r2SCAN meta-GGA run on ordered Hf0.5Ti0.5Ir in P4/mmm finished: net magnetic moment μ = 0.00 μB/atom
r2SCAN+rVV10 run on RbAlSe2 in C2/c finished: shear modulus G = 9 GPa, Young's modulus of elasticity = 24 GPa
HSE06 hybrid DFT run on GaAlGeSiSe2 in R-3m finished: theoretical smallest direct gap = 0.91 eV, theoretical band-gap energy (incl. SOC) = 0.81 eV
r2SCAN meta-GGA run on AcNiC2(110) slab in P4_1, NSP calculation finished: specific surface energy = 0.74 J/m2
HSE06 hybrid DFT run on Sc2Cr3O12 in R-3 finished: theoretical E_gap = 3.75 eV
r2SCAN+rVV10 run on LiLa2FeO6 in R-3, neutral oxygen vacancy finished: ΔM_tot per vacancy = 1.52 μB
r2SCAN meta-GGA run on Sr4AgTe5 in P3m1 finished: mass per unit volume = 4.97 g cm⁻³, crystal binding energy relative to isolated atoms = 3.69 eV/atom, density of states at the Fermi energy = 0.477 per eV per atom
r2SCAN meta-GGA run on LiLa4Zn3 in I4/mmm (remark: the magnetic order is undecided) finished: net magnetic moment μ = 0.06 μB/atom
r2SCAN+rVV10 run on K3Na2In4I9 in Immm finished: theoretical smallest direct gap = 1.83 eV
r2SCAN+U+rVV10 run on SrTiO3 in R-3 finished: heat of formation = -3.35 eV/atom; vs measured: SrTiO3 (Pm-3m): formation enthalpy -1672.4 kJ/mol (298 K)
r2SCAN+rVV10 run on Sr2TaN3 in C2/c finished: net magnetic moment μ = 0.00 μB/atom
r2SCAN meta-GGA run on LiRuAl2 in P4/mmm finished: bulk modulus B = 105 GPa
r2SCAN+rVV10 run on Cs10Ag5MnTa4Te20 in Fddd (remark: the magnetic order is undecided) finished: largest local moment = 3.08 μB, saturation magnetic polarisation J_s = 0.01 T, energy of the lowest non-ferromagnetic order relative to the ferromagnetic state = 0.0 meV per magnetic atom
r2SCAN meta-GGA run on ordered TiSe1.5S0.5(10-14) slab in R-3m finished: specific surface energy = 0.53 J/m2
HSE06 hybrid DFT run on SrPbS2 in R-3m finished: HSE06 hole complexity factor = 0.9, minimum effective mass of holes over all directions at the HSE06 level = 0.39 m_0, maximum effective mass of holes over all directions with the HSE06 hybrid functional = 0.41 m_0, min[E_VB1(k) − E_VB2(k)] for the top two valence bands near the VBM (HSE06) = 1.02 eV, assured HSE06 complexity factor for holes = 0.9, assured m*_DOS,h (HSE06) = 0.38 m_0
r2SCAN+rVV10 run on ZnInGa2As3Te in Pmn21 finished: E_hull (compound itself excluded from the hull) = 43 meV atom⁻¹, crystal binding energy relative to isolated atoms = 3.16 eV/atom